Calculated properties

GGA-PBEsol gives ordered PbCl$_{0.4}$Br$_{1.6}$ [P4/n] (keeping the Ba$_5$Cl$_2$Br$_8$ lattice) a lowest optical phonon at the zone centre (negative if imaginary) of -32.12 cm⁻¹. PET-OMat-S+D3(BJ) (machine-learned potential) gives a sheet of hafnium nitride bromide a lowest optical phonon at the zone centre (negative if imaginary) of 46.70 cm⁻¹. r²SCAN gives ordered Hf$_{0.75}$Zr$_{0.25}$O$_2$ [P$\bar{4}$2m] (-3% strain applied along the [001] axis) a lowest optical phonon at the zone centre (negative if imaginary) of 80.72 cm⁻¹, a mean electronic relative permittivity of 4.879, a long-wavelength refractive index (mean over directions) of 2.209 and a birefringence (extraordinary less ordinary index) of -0.119. PET-OMAD-S (machine-learned potential) predicts that SnSi5 [P3m1] (+2.4% biaxial strain in the (0001) plane, other dimensions held) has a lowest optical phonon at the zone centre (negative if imaginary) of 61.54 cm⁻¹.